Formula	System	Functional	Remark	Result
HF-induced Si–C bond scission in SiF3–CH3 (low-k OSG cluster model) in water	2 extra explicit H2O, [etchant] = 1 M, associative pathway	ωB97M-V/SMD//B3LYP-D4	this method missed its lab check	Gibbs energy barrier at 25 °C (largest rise from the reactants or any minimum reached first) 142.6 kJ/mol; log10 of the Eyring rate per bond in s⁻¹ (25 °C, 1 mol/L of etchant) -12.2; log10 of the second-order Eyring rate constant per bond in L mol⁻¹ s⁻¹ (25 °C, dilute limit) -12.2
aqueous-phase attack of the NH2O⁻ ion that cleaves the Si–N bond of SiF3-NHSiH3 (a cluster representing silicon nitride)	3 additional explicit water molecules, 1 M etchant, associative pathway, not the lowest path found	DLPNO-CCSD(T)/CBS//B3LYP-D4 plus ωB97M-V/SMD solvation	this method missed its lab check; rough, as a constrained structure stands in for a saddle; ωB97M-V's Si-N barriers are far below those from measured etch rates	Gibbs energy barrier at 25 °C (largest rise from the reactants or any minimum reached first) 44.3 kJ/mol